SnSi3 (R3m) / SevenNet-0 (machine-learned potential) / V/N: 23.4 A^3/atom